## Y₃RuSi₃ (C2/m, #12), neutral vacant silicon site, under Si-rich conditions, 4i site with fractional coordinates 0.39, 0, 0.93
r2SCAN results
energy of formation with atoms fixed at their unrelaxed positions: 2.73 eV
change in net magnetic moment: 2.1 Bohr magnetons

## MgSnP2 (I-42d), neutral P vacancy, P-rich
r2SCAN results
energy of formation with atoms fixed at their unrelaxed positions: 2.50 eV
change in net magnetic moment: 1 Bohr magnetons

## HfRhPdAu (Pmmm, #47), neutral vacant rhodium site, Rh-rich conditions
r2SCAN results
energy of formation with atoms fixed at their unrelaxed positions: 2.73 eV
change in net magnetic moment: 0.0 Bohr magnetons

## Ni₃Sn₄ (C2/m, #12), neutral vacant nickel site, under Ni-rich conditions, 4i site with fractional coordinates 0.22, 0, 0.34
r2SCAN results
energy of formation with atoms fixed at their unrelaxed positions: 0.82 eV
change in net magnetic moment: 0.0 Bohr magnetons

## Ca3Pd4As4 (Immm), neutral Pd vacancy, site 4i at 0 0 0.25, Pd-rich
r2SCAN results
energy of formation with atoms fixed at their unrelaxed positions: 1.08 eV
change in net magnetic moment: 0.0 Bohr magnetons

## hexagonal TaSi₂, neutral vacant tantalum site, Ta-rich conditions
r2SCAN results
energy of formation with atoms fixed at their unrelaxed positions: 4.09 eV
change in net magnetic moment: 0.0 Bohr magnetons

## YMn₂SiN (Cmcm, #63), neutral vacant silicon site, Si-rich conditions
r2SCAN results
energy of formation with atoms fixed at their unrelaxed positions: 2.82 eV
change in net magnetic moment: 2.4 Bohr magnetons

## perovskite Ti₃AlC, neutral vacant aluminum site, Al-rich conditions
r2SCAN results
energy of formation with atoms fixed at their unrelaxed positions: 3.99 eV
change in net magnetic moment: 0.0 Bohr magnetons

## Mg7Al22O40 (Cm), neutral O vacancy, site 2a at 0.49 0 0.43, O-rich
r2SCAN results
energy of formation with atoms fixed at their unrelaxed positions: 6.89 eV
change in net magnetic moment: 0.0 Bohr magnetons

## Y5Si2Bi (I4/mcm), neutral Y vacancy, site 4c at 0 0 0, Y-rich
r2SCAN results
energy of formation with atoms fixed at their unrelaxed positions: 1.97 eV
change in net magnetic moment: -2.9 Bohr magnetons

## In2Te5(I) (Cc), neutral Te vacancy, site 4a at 0.49 0.27 0.74, Te-rich
r2SCAN+rVV10 results
energy of formation with atoms fixed at their unrelaxed positions: 1.86 eV
change in net magnetic moment: 0.0 Bohr magnetons

## Zn₂Ti₃O₈ (C2/m, #12), neutral vacant oxygen site, under O-rich conditions, 4i site with fractional coordinates 0.39, 0, 0.27
r2SCAN results
energy of formation with atoms fixed at their unrelaxed positions: 6.06 eV